With revTPSS, we obtain for CdZn3SSe3 (R3m) (+1% uniaxial strain along [1-100]) a mh* (harmonic average over directions) of 0.289 m_0.
With DFT-LDA, we obtain for a sheet of Ge2PBr (-2.4% uniaxial strain along a shortest lattice vector) (remark: doubtful) a mh* (harmonic average over directions) of 0.561 m_0.
With LAK, we obtain for MgZnSe2 (P-4m2) a mh* (harmonic average over directions) of 0.452 m_0.
With PBEsol+U, we obtain for BaCaHf2O6 (Fm-3m) (remark: doubtful) a mh* (harmonic average over directions) of 1.264 m_0.
With r2SCAN meta-GGA, we obtain for SnPtS4 (P2/m) a mh* (harmonic average over directions) of 0.510 m_0.
Calculations on Al2PAs (P3m1) (+3% uniaxial strain along [0001], other dimensions held) with r2SCAN+D3(BJ) yield a mh* (harmonic average over directions) of 0.379 m_0.
Calculations on Ti3GeO8 (Cm) with revPBE yield a mh* (harmonic average over directions) of 2.180 m_0.
With r2SCAN meta-GGA, we obtain for KCuH2O2 (C2) (at 10 GPa) a mh* (harmonic average over directions) of 2.637 m_0.
With DFT (PBEsol), we obtain for Na3H6TaO7 (R3) (+2.4% biaxial strain in the (0001) plane, other dimensions held) (remark: doubtful) a mh* (harmonic average over directions) of 5.308 m_0.
With rev-vdW-DF2, we obtain for Al2TeSe (P63mc) a mh* (harmonic average over directions) of 0.335 m_0, a VRH shear modulus G of 15.97 GPa, a Hill-averaged Young's modulus of 39.98 GPa, an elastic modulus C11 of 77.76 GPa and an elastic modulus C12 of 20.66 GPa.
With GLLB-SC, we obtain for thallium bismuth sulfide (TlBiS2) (R-3m) a mh* (harmonic average over directions) of 0.280 m_0.
Calculations on manganese bromide (MnBr2) (C2/m) (-0.8% biaxial strain in the (001) plane) with r2SCAN+rVV10 (remark: doubtful) yield a mh* (harmonic average over directions) of 1.324 m_0.
Calculations on Ga2Al4PAs5 (P3m1) with PBE+D3(BJ) yield a mh* (harmonic average over directions) of 0.217 m_0.
With DFT-LDA, we obtain for AsTaF8 (Cmmm) (at 1.5 GPa) (remark: doubtful) a mh* (harmonic average over directions) of 2.064 m_0.
Calculations on lanthanum scandate (LaScO3) (P-3m1) with WC yield a mh* (harmonic average over directions) of 3.388 m_0.
Calculations on hexagonal boron nitride (+1% uniaxial strain along [11-20]) with GFN1-xTB (tight binding) (remark: doubtful) yield a mh* (harmonic average over directions) of 1.260 m_0.
With GLLB-SC, we obtain for a nanosheet of NbWReS6 (+3.6% biaxial strain in its plane) a mh* (harmonic average over directions) of 1.764 m_0.
Calculations on a nanosheet of Al2SeS (+2% biaxial strain in its plane) with r2SCAN meta-GGA yield a mh* (harmonic average over directions) of 2.533 m_0, an energy difference ΔE with respect to the unstrained lattice of 7.548 meV/atom and a mean normal membrane stress (tension positive) of 2.042 N/m.
With DFT (PBE), we obtain for Pb4Se3Te (C2/m) (+1.5% biaxial strain in the (100) plane, other dimensions held) (remark: doubtful: the gap is so narrow that the bands may be inverted) a mh* (harmonic average over directions) of 0.099 m_0.
Calculations on MgSc2HfO6 (Imm2) with r2SCAN meta-GGA (remark: doubtful) yield a mh* (harmonic average over directions) of 1.446 m_0.
Calculations on NaAuC2N2 (R-3) (-1% biaxial strain in the (0001) plane) with DFT (PBEsol) (remark: doubtful) yield a mh* (harmonic average over directions) of 0.290 m_0.
With DFT-LDA, we obtain for MgCdZn2O4 (Pm) a mh* (harmonic average over directions) of 0.539 m_0.
Calculations on GeSi2O6 (C222) with DFT (PBEsol) (remark: doubtful) yield a mh* (harmonic average over directions) of 3.003 m_0.
Calculations on GaAlAs2 (Cm) (-0.8% uniaxial strain along [100]) with PW91 yield a mh* (harmonic average over directions) of 0.164 m_0.
With DFT (PBE), we obtain for Na2TaNbO6 (R3) (remark: doubtful) a mh* (harmonic average over directions) of 2.580 m_0.
Calculations on NaBiF2I2 (P4mm) with DFT (PBE) (remark: doubtful) yield a mh* (harmonic average over directions) of 1.333 m_0.
Calculations on WMoTe4 (P-6m2) with DFT (PBEsol) (remark: doubtful) yield a mh* (harmonic average over directions) of 0.506 m_0.
Calculations on GeBi2Sb2Te7 (P-3m1) with rVV10 (remark: doubtful: the gap is so narrow that the bands may be inverted) yield a mh* (harmonic average over directions) of 0.071 m_0.
Calculations on a nanosheet of SnGe3Se4 (-0.8% biaxial strain in its plane) with rSCAN (remark: doubtful: it relaxed to a cell whose proportions differ from the given one's by over 8%) yield a mh* (harmonic average over directions) of 0.287 m_0, an energy difference ΔE with respect to the unstrained lattice of 1.038 meV/atom and a mean normal membrane stress (tension positive) of -0.394 N/m.
Calculations on Li2TaNbO6 (R3) (+1% biaxial strain in the (0001) plane) with DFT (PBEsol) yield a mh* (harmonic average over directions) of 2.093 m_0, an energy difference ΔE with respect to the unstrained lattice of 1.138 meV/atom and an average of the two in-plane principal stresses (tension taken as positive) of 2.198 GPa.
Calculations on lanthanum tantalate (LaTaO4) (Cmc21) with r2SCAN meta-GGA (remark: doubtful) yield a mh* (harmonic average over directions) of 2.570 m_0.
Calculations on HfTiGe2O8 (Pm) with DFT (PBEsol) (remark: doubtful) yield a mh* (harmonic average over directions) of 3.247 m_0.